{"compound": "methylated amorphous SiO2 (a model of SiOCH), with 2.8 Si-CH3 and 1.4 OH per nm²", "system": "reaction O-[C3H9Si]* + Hf(NMe2)4 → O-Hf(NMe2)3* + [C3H9Si]NMe2 (Hf(NMe2)4 = tetrakis(dimethylamido)hafnium) at a full inhibitor layer of (dimethylamino)trimethylsilane (bound by SiMe3(NMe2) + H* → SiC3H9* + C2H7N; 0.7 per nm²), 1.45 nm² cell, gas at 10 Pa", "method": "transition-state theory on optB88-vdW//r2SCAN+rVV10", "remark": "not checked against measurements; an unconfirmed saddle; one patch of a glass that a learned potential made; the slab may have a lower form; with estimated vibrations", "log10 of the net rate per site in s⁻¹ at 150 °C, for this reaction in the absence of competing ones": -11.5, "log10 of the net rate per site in s⁻¹ at 250 °C, for this reaction in the absence of competing ones": -10.4, "log10 of the net rate per site in s⁻¹ at 350 °C, for this reaction in the absence of competing ones": -9.5}